Calculated properties

formula, system, method, a_iso(¹⁴N) [MHz], nitrogen-14 anisotropic hyperfine parameter (A∥ − a)/2 [MHz], C_Q(¹⁴N) [MHz], spin-up minus spin-down electron count in the atom's Voronoi cell [electrons]
GaN, "In(Ga)–V(N) center, charge 0, spin 1/2, about Cs symmetry, nucleus: N with 4 Ga at 1.94 to 1.96 Å, 1.95 Å from the atom with the most spin, mean of 2 alike", DD-PBE0 on HSE06 geometries, 9.66, 1.10, 0.35, 0.023